crystal	case	functional	remark	result
O vacancy near the interface of amorphous SiO2 on one-layer MoS2	layer: amorphous SiO2, distance from interface 2: 6.5 Å, bonded atoms: 2 Si	HSE06+D3(BJ)	one site in one model; a metastable level; a nearby site is lower; a lower state of another sort isn't counted; includes a wider rearrangement of the stack; not converged with the cell's size; this method missed its lab check	thermodynamic charge transition level ε(+2/+1) relative to the valence band maximum of monolayer MoS2 0.81 eV; adiabatic (+2/+1) trap level below the monolayer MoS2 conduction band 1.31 eV; ε(+2/+1) − E_VBM, a-SiO2 3.55 eV; conduction band minimum of amorphous SiO2 minus the (+2/+1) charge transition level 3.93 eV
GaN(10-10) with all top-layer Ga and N atoms singly terminated by NH2 and H, respectively	etch step *Ga + *NH2 + HI(g) → *Ga-I + NH3(g) (HI turning NH2 into NH3), periodic slab with a lateral area of 0.99 nm²	r²SCAN+rVV10	-	vacuum-aligned HOMO level of the starting slab -5.09 eV; position of the slab's lowest empty level prior to reaction, with the vacuum level set to zero -2.53 eV; highest occupied energy level of the slab relative to vacuum after the reaction step and removal of any gaseous product -5.55 eV; position of the slab's lowest empty electronic level after the step and loss of any gaseous product (vacuum level set to zero) -2.98 eV
zinc blende BN	K incorporated on the B sublattice	r²SCAN	this charge state isn't settled	net atomic charge of K from Bader analysis, defect charge state 0 0.74 e
hydroxylated α-Al2O3(0001) surface with 15.3 bridging OH groups per nm²	band of the O-H stretch of hydrogen-bonded OH bonded to two Al (the lower in wavenumber of 2 such; one mode per cell) at the reacting site before the step O-SiMe3* + AlMe3 → O-AlMe2* + SiMe4 (earlier: SiMe3(NMe2) binds at O-H and loses NMe2 as HNMe2), lateral cell size 1.4 nm²	r²SCAN+rVV10	such values missed their lab check in r2SCAN+rVV10; rough for a hydrogen-bonded group	band position with Morse anharmonic correction 3387 1/cm